Au3CuIn2 [P3m1, No. 156] was studied in DFT-PBEsol, where its unit cell dimension a equals 3.158 Å, its c-axis lattice parameter equals 12.58 Å, its density equals 13.51 g/cm3 and its mean nearest-neighbour distance equals 2.737 Å.